a (100)-oriented Au8Zn2Sn surface (C2/m) (thickness t = 14.1 Å) was studied in vdW-DF-cx, where its electron work function equals 4.97 eV.
Ga substituting for Sn in a sheet of ZrSnS4 (1 in 6) was studied in PET-OMat-S (machine-learned potential), where its energy of substitution equals 0.35 eV.
Within PBEsol+DMFT, TiFePt14 (P4/mmm) (remark: doubtful: differences from other cells or methods may come from unequal k-meshes, smearings or other settings) is found to have a largest long-lived d-shell local moment in the paramagnetic state of 2.629 μ_B and a largest instantaneous d-electron local moment of 2.791 μ_B.
Within PBEsol, V3Mn2ReCo3Pt3 (P-1) (remark: doubtful) is found to have an atomic volume of 12.5 Å^3/atom.
Within r2SCAN, K2Cu2Si3C (I4mm) is found to have a formation energy per atom of 0.62 eV atom⁻¹.
Within r2SCAN, neutral V_{Yb} in cubic Laves phase YbFe2 (supercell of 24 atoms) (remark: doubtful) is found to have an average nearest-neighbor outward relaxation at the defect site of -0.004 Å.
a (110)-oriented MgYPt2 surface (P4/mmm) (thickness t = 7.3 Å) was studied in PET-MAD-S 1.6 (machine-learned potential), where its surface energy equals 1.08 J/m².
Ti_{Sc} (site 1 of 3) in Sc3GaAl4N8 (Cm) (substituted fraction x = 1/6) was studied in r2SCAN, where its energy of substitution equals 1.32 eV.